Computed values

1. an O vacancy with added 2 H near the interface of amorphous SiO2 on amorphous InGaZnO4, 0.7 Å into the amorphous InGaZnO4 from interface 2: r2SCAN meta-GGA (remark: one site in one model; shallow levels aren't counted; the passivant doesn't stay bonded at the defect; includes a wider rearrangement of the stack; its depth differs with its charge) equilibrium charge state over the entire bandgap of amorphous InGaZnO$_{4}$ 4 e
2. amorphous SiO$_{2}$ surface with an OH density of 4.1 nm⁻², reaction O-H* + AlCl3 → O-AlCl2* + HCl, 1.45 nm² cell: r2SCAN+rVV10 (remark: not checked against measurements; one patch of a glass that a learned potential made; the slab has a lower form) ΔE, separated reactants → adsorbed products -1.21 eV, reaction energy including product desorption, relative to the separated reactants -0.86 eV, desorption energy E$_{des}$ of the gas-phase product 0.35 eV
3. amorphous oxide with a metal composition of In:Ga:Zn = 2:2:1, Ga atom (bonded to 5 O at 1.89 to 2.00 Å), defect-free, quenched sample 2: HSE06 on r2SCAN geometries (remark: such values missed their lab check; a learned potential made the glass) ⁷¹Ga quadrupole coupling C_Q (eQV_zz/h) 8.4 MHz
4. single gas-phase pair of neutral Cu atoms, lowest electronic state found, relative to the separate atoms: scalar-relativistic LDA (remark: not checked against measurements) interaction energy ΔE$_{int}$ at 0.25 Å 8777.4 eV, interaction energy ΔE$_{int}$ at 0.3 Å 5693.0 eV, interaction energy ΔE$_{int}$ at 0.35 Å 3896.0 eV, interaction energy ΔE$_{int}$ at 0.4 Å 2619.4 eV, interaction energy ΔE$_{int}$ at 0.45 Å 1795.6 eV, interaction energy ΔE$_{int}$ at 0.5 Å 1266.1 eV
5. HfO2 (Pca21), interstitial Ti, in the lowest form on its migration path: DFT (PBEsol) (remark: not checked against measurements) trace of the relaxation volume tensor for q = +4, E$_{F}$ at the VBM 20.7 Å^3, trace of the relaxation volume tensor for q = +4, E$_{F}$ at the CBM 28.0 Å^3
6. silicon, Te$_{Si}$-O$_{i}$ complex, charge 0, Cs symmetry, local vibrational mode: the highest of 2, an asymmetric Si-O-Si stretch: r2SCAN meta-GGA mode kinetic energy fraction on the defect O 0.80, squared amplitude of the normalized mass-weighted eigenvector on a Si atom 1.60 Å from the defect O 0.13, squared amplitude of the normalized mass-weighted eigenvector on a Si atom 1.63 Å from the defect O 0.08, angle of the mode eigenvector to a ⟨111⟩ axis at the defect's oxygen atom 4 degrees
7. indium gallium zinc oxide (R3m), La$_{Ga}$ center, ordered model, neutral, 1e20 defects/cm³, averaged over directions: r2SCAN + T-matrix and Boltzmann transport (remark: this method missed its lab check; the real, disordered material conducts heat much less well) 300 K lattice thermal conductivity with phonon MFPs boundary-limited to 20 nm 4.77 W/m·K, 300 K lattice thermal conductivity with phonon MFPs boundary-limited to 100 nm 7.62 W/m·K, 300 K lattice thermal conductivity with phonon MFPs boundary-limited to 1000 nm 12.3 W/m·K
8. gaseous HfCl4 in the saturated vapor over solid HfCl4, chain structure, space group P2/c, 2 formula units per primitive cell: rev-vdW-DF2 (remark: this method missed its lab check on differences between like compounds; melting and decomposition are ignored; this functional's sublimation energies depend on the pseudopotentials) mole fraction at T(P$_{vap}$ = 1 Torr) 1